DFT results

We ran LDA on wolframite-type scandium tantalate in P2/c, #13 and found that its average distance between Ta and its 6 nearest neighbours is 1.984 angstrom. When ordered Hf0.5Zr0.5Ta0.5Nb0.5S4 in Pm, #6 (SL with (m, n) = (2, 2)) is calculated with PBE+D3(BJ), the average distance between Ta and its 6 nearest neighbours is 2.475 angstrom and the average distance between Nb and its 6 nearest neighbours is 2.481 angstrom. We ran GGA-PBE on TaNbN2 in Pmm2 (4 + 4 superlattice) and found that its average distance between Ta and its 6 nearest neighbours is 2.236 angstrom. We ran GGA-PBEsol on LaScTaNbO8 in Cm, #8 (SL with (m, n) = (1, 1)) and found that its average distance between Ta and its 6 nearest neighbours is 1.990 angstrom and its average distance between Nb and its 6 nearest neighbours is 1.988 angstrom.